First-principles data

compound  symmetry  case  theory  remark  result
GdN  -  (001)-cut slab, about 12 Å thick  GGA-PBE  -  density of states within about 0.2 eV of the Fermi level 0.025 states/eV per atom; spin polarisation near the Fermi level 62.42 %; largest spin moment on one atom 6.938 μB
Al2AsSb  P3m1  P_As defect, 1 in 9  GGA-PBE  -  calculated widest gap near the Fermi level 0.258 eV; calculated gap between filled and empty levels 0.258 eV
In2Ga2AlP5  R3m  (11-20) surface, 4.0 Å film  GGA-PBE  -  mean distance to the nearest neighbour 2.371 Å; distance between the film's outermost nuclei 2.778 Å; shortest distance between two atoms 2.304 Å
Fe2Co3Ni3  P-4m2  -  GGA-PBEsol  -  lattice constant a 3.506 Å; lattice constant c 6.875 Å
HfTi7Si8  Pm  Al_Si defect (site 8 of 8), 6.25% Al  GGA-PBEsol  -  density of states within about 0.4 eV of the Fermi level 0.406 states/eV per atom
Sn2Si3Ge5  Cm  neutral V_Sn defect, 30-atom cell  r²SCAN  -  mean outward shift of the defect site's first shell of neighbours -0.400 Å; largest shift of a host atom 0.589 Å
Cu3Ni(111) slab  Pm-3m  4.1 Å film  AM05  doubtful  density of states within about 0.2 eV of the Fermi level 0.625 states/eV per atom
TeO2(010) slab  P2_12_12_1  7.4 Å film  GGA-PBE  -  ionization potential 5.14 eV
WSSe  P-3m1  2D slab, 1 layer  GGA-PBE  doubtful: it includes the strain energy of another functional's geometry  formation energy -0.69 eV/atom
SnSSe  P3m1  2D slab, 4 layers  RPBE+D3  doubtful  electron affinity 5.27 eV
MgCdIn4O8  F-43m  -  SevenNet-0+D3(BJ) (machine-learned potential)  -  shear modulus (Hill average) 41.89 GPa; Young's modulus (Hill average) 113.6 GPa; highest zone-centre vibration of the computed cell 602.2 cm⁻¹; energy of mixing from CdIn2O4 and MgIn2O4 in the Fd-3m structure 11.18 meV/atom; Poisson's ratio (Hill average) 0.356; longitudinal speed of sound in a polycrystal 5.455 km/s
IrO2  P4_2/mnm  W_Ir defect, 1 in 8  PET-OMAD-S (machine-learned potential)  -  substitution energy -3.38 eV